DFT results

formula, symmetry, functional, remark, result
orthorhombic Zn(NH3)CO3, "Pna21, No. 33", r2SCAN and r2SCAN+rVV10, signs depend on the cell's orientation, electrons' part of the Pockels coefficient (r42) -0.48 pm/V; electrons' part of the Pockels coefficient (r33) -0.26 pm/V; electrons' part of the Pockels coefficient (r23) -0.44 pm/V; electrons' part of the Pockels coefficient (r13) 0.33 pm/V; electrons' part of the Pockels coefficient (r51) 0.37 pm/V
monoclinic Al10Si2O19, "Pm, No. 6", DFT-r2SCAN, signs depend on the cell's orientation, electrons' part of the Pockels coefficient (r33) -0.14 pm/V; electrons' part of the Pockels coefficient (r42) 0.06 pm/V; electrons' part of the Pockels coefficient (r53) 0.05 pm/V; electrons' part of the Pockels coefficient (r31) 0.05 pm/V; electrons' part of the Pockels coefficient (r13) 0.05 pm/V; electrons' part of the Pockels coefficient (r62) 0.00 pm/V
tetragonal Ag2BeSiS4, "I-4, No. 82", DFT-r2SCAN, signs depend on the cell's orientation, electrons' part of the Pockels coefficient (r41) -1.04 pm/V; electrons' part of the Pockels coefficient (r63) -0.96 pm/V; electrons' part of the Pockels coefficient (r13) -0.36 pm/V; electrons' part of the Pockels coefficient (r51) -0.39 pm/V
monoclinic NH4BAsO4F, "Cc, No. 9", r2SCAN and r2SCAN+rVV10, signs depend on the cell's orientation, electrons' part of the Pockels coefficient (r31) -0.49 pm/V; electrons' part of the Pockels coefficient (r42) -0.50 pm/V; electrons' part of the Pockels coefficient (r33) -0.18 pm/V; electrons' part of the Pockels coefficient (r53) -0.48 pm/V; electrons' part of the Pockels coefficient (r21) 0.78 pm/V; electrons' part of the Pockels coefficient (r62) 0.79 pm/V
tetragonal La2Ag2O2TeSe, "P4mm, No. 99", DFT-r2SCAN, signs depend on the cell's orientation, electrons' part of the Pockels coefficient (r33) 0.22 pm/V; electrons' part of the Pockels coefficient (r13) -0.40 pm/V; electrons' part of the Pockels coefficient (r51) -0.42 pm/V
cubic ordered InAs0.25P0.75, "P-43m, No. 215", r2SCAN and r2SCAN+rVV10, signs depend on the cell's orientation, electrons' part of the Pockels coefficient (r41) 3.65 pm/V
rhombohedral CaLaAsTe, "R3m, No. 160", r2SCAN and r2SCAN+rVV10, signs depend on the cell's orientation, electrons' part of the Pockels coefficient (r13) 0.32 pm/V; electrons' part of the Pockels coefficient (r51) 0.35 pm/V; electrons' part of the Pockels coefficient (r33) 0.86 pm/V; electrons' part of the Pockels coefficient (r22) -0.12 pm/V
α-quartz germanium oxide, -, DFT-r2SCAN, signs depend on the cell's orientation, electrons' part of the Pockels coefficient (r11) -0.76 pm/V; electrons' part of the Pockels coefficient (r41) 0.00 pm/V
chalcopyrite MgSnAs2, -, r2SCAN and r2SCAN+rVV10, signs depend on the cell's orientation, electrons' part of the Pockels coefficient (r63) -4.89 pm/V; electrons' part of the Pockels coefficient (r41) -4.53 pm/V
tetragonal Zn2GeS4, "I-42m, No. 121", DFT-r2SCAN, signs depend on the cell's orientation, electrons' part of the Pockels coefficient (r41) -2.38 pm/V; electrons' part of the Pockels coefficient (r63) -2.48 pm/V
SrTiSi3O9, P-6c2, DFT-r2SCAN, signs depend on the cell's orientation, electrons' part of the Pockels coefficient (r22) -0.36 pm/V
triclinic Ca2Bi10O17 (calcium bismuth oxide), "P1, No. 1", r2SCAN and r2SCAN+rVV10, signs depend on the cell's orientation, electrons' part of the Pockels coefficient (r11) 0.19 pm/V; electrons' part of the Pockels coefficient (r32) -0.05 pm/V; electrons' part of the Pockels coefficient (r52) 0.07 pm/V; electrons' part of the Pockels coefficient (r62) -0.21 pm/V; electrons' part of the Pockels coefficient (r31) 0.10 pm/V; electrons' part of the Pockels coefficient (r63) 0.06 pm/V